Q: What does the study of a defect (r2SCAN, against HSE06's band edges) give for interstitial H in InAl2Sb3 (Cmc21)?
A: The defect formation energy at mid-gap under the most favorable growth conditions is 1.74 eV.

Q: What does r2SCAN+rVV10 give for KSc$_{3}$O$_{5}$ (No. 12)?
A: The bulk elastic modulus is 103 GPa.

Q: What does r2SCAN+D4 give for BO (No. 166)?
A: The calculated VBM–CBM gap is 3.88 eV.

Q: What does r2SCAN give for Ac$_{2}$Ti$_{3}$O$_{9}$ (No. 140)?
A: The shear modulus μ is 72 GPa and the modulus of elasticity in tension is 191 GPa.

Q: What does r2SCAN give for Cu$_{4}$Te (No. 147)?
A: The mass density is 7.46 g/cm3, the atomization energy per atom is 3.55 eV atom⁻¹ and the total DOS at the Fermi energy is 0.234 per eV per atom.

Task: estimate the HSE06 result for Mn$_{11}$ScGe$_{11}$BO$_{36}$ (No. 1).
Answer: mean atomic volume 11.7 Å^3/atom

Q: What does r2SCAN give for Ca$_{4}$GaGe(101) surface (No. 123)?
A: The adsorption energy of the undissociated NH$_{3}$ molecule with the r²SCAN meta-GGA is -0.78 eV.

Task: estimate the r2SCAN result for YThFeCo$_{3}$Al$_{2}$ (No. 51) (remark: the magnetic order is undecided).
Answer: net spin moment 0.88 μB per atom

Q: What does r2SCAN+rVV10 give for a RhPdAuIn2(11-3) slab (P2/m)?
A: The surface energy is 1.31 J/m^2.

Task: estimate the r2SCAN result for Ca$_{2}$LaYGa$_{2}$O$_{8}$(12$\bar{1}$) surface (No. 11) (remark: may be polar).
Answer: surface energy 1.39 J/m^2

Task: estimate the r2SCAN result for PaV2Si2C (I4/mmm).
Answer: mass density 6.95 g/cm3, decomposition energy ΔE$_{d}$ (compound minus competing phases) 485 meV per atom, atomization energy per atom 5.64 eV atom⁻¹ and total DOS at the Fermi energy 0.56 per eV per atom

Q: What does r2SCAN+U give for Li3Ni2Al3O8 (C2/m)?
A: The maximum local moment m$_{max}$ is 1.71 Bohr magnetons, the μ_0M_s is 0.00 T and the ferromagnetic stabilization energy relative to the lowest competing magnetic order is -5 meV per magnetic atom.

Q: What does learned potential, on a structure that it relaxed and DFT didn't give for ordered Hf$_{0.5}$Zr$_{0.5}$Ag(001) surface (No. 99) (slab: large)?
A: The ΔE_H* (MLFF energy and relaxation, not DFT-relaxed) is -0.19 eV, the ML-potential ΔE$_{ads}$(OH) on the ML-relaxed, not DFT-relaxed, structure is -0.82 eV and the adsorption energy difference (H minus OH) from a machine-learning interatomic potential at its own optimized geometry without DFT reoptimization is 0.63 eV.

Task: estimate the HSEsol result for TlAg$_{3}$Zn$_{8}$Al$_{4}$Te$_{16}$ (No. 115).
Answer: calculated VBM–CBM gap 0.13 eV

Task: estimate the r2SCAN result for Hf$_{2}$In (No. 194).
Answer: net spin moment 0.00 μB per atom

Q: What does HSE06 give for LiSbTe$_{2}$ (No. 166)?
A: The calculated smallest direct gap is 1.18 eV and the bandgap calculated with spin–orbit coupling (SOC) is 0.84 eV.